{"compound": "RbCmO₂", "space_group": "R-3m, #166", "method": "DFT (r2SCAN)", "size of the O NMR quadrupolar coupling C_Q [MHz]": 0.064, "position of the highest-frequency peak in the oxygen NQR spectrum [MHz]": 0.019}
{"compound": "Y8P3SeS4", "space_group": "R-3m", "method": "DFT (r2SCAN)", "remark": "metallic, and in good metals electrons carry most of the heat", "Pugh's ductility index (B/G)": 1.53, "speed of longitudinal sound waves [km/s]": 6.00, "transverse sound velocity [km/s]": 3.54, "average speed of sound [km/s]": 3.93, "T_D [K]": 416, "minimum lattice thermal conductivity [W/(m K)]": 0.92}
{"compound": "Pd5AgSi", "space_group": "P4/mmm", "method": "DFT (r2SCAN)", "L* (CIELAB colour)": 80, "CIELAB a* (+ red, − green)": 0.00, "CIELAB b* (+ yellow, − blue)": 4, "CIELAB chroma C*": 4}
{"compound": "La₂PtGe", "space_group": "P2₁/m, #11", "method": "DFT (r2SCAN)", "4s-projected electron count per Ge site in the occupied bands": 1.4, "occupied Ge 4s band centre relative to E_F [eV]": -8.08, "4p-projected electron count per Ge site in the occupied bands": 3.0, "occupied Ge 4p band centre relative to E_F [eV]": -1.78}
{"compound": "Mg₈Ag₂Sn", "space_group": "Imm2, #44", "method": "DFT (r2SCAN)", "density of states at the Fermi energy including spin-orbit interaction [per eV per atom]": 0.31}
{"compound": "CaAu₇In₂Si₂", "space_group": "C2/m, #12", "method": "DFT (r2SCAN)", "mean Ca Bader volume [Å3]": 14.4, "mean Au Bader volume [Å3]": 25.2, "mean In Bader volume [Å3]": 21.3, "mean Si Bader volume [Å3]": 11.1}
{"compound": "C₁₀H₁₈Al₂N₂O₁₂", "space_group": "C2, #5", "method": "r²SCAN+rVV10", "size of the Al NMR quadrupolar coupling C_Q [MHz]": 4.61, "position of the highest-frequency peak in the aluminum NQR spectrum [MHz]": 1.31}
{"compound": "P₄ON₆", "space_group": "Pc, #7", "method": "DFT (r2SCAN)", "3p-projected electron count per P site in the occupied bands": 1.4, "mean energy of the filled phosphorus 3p states measured from the valence band edge [eV]": -7.10, "2p-projected electron count per O site in the occupied bands": 4.7, "mean energy of the filled oxygen 2p states measured from the valence band edge [eV]": -5.26, "2p-projected electron count per N site in the occupied bands": 4.3, "mean energy of the filled nitrogen 2p states measured from the valence band edge [eV]": -3.77}